Calculated properties

formula; space group; expt.; functional; result
defect chalcopyrite mercury thiogallate; I4̄, #82; smallest direct gap 2.84 eV, band gap 2.84 eV (defect chalcopyrite, 298 K); HSE06; "calculated least direct gap 2.66 eV; calculated band gap with spin-orbit coupling 2.64 eV"
platinum(II) sulfide; I4/mmm, #139; PtS (P42/mmc): optical gap 0.8 eV (298 K), density 10.04 g/cm³ (298 K); HSE06; "calculated least direct gap 1.21 eV; density 8.46 g/cm³; energy above competing phases 145 meV/atom"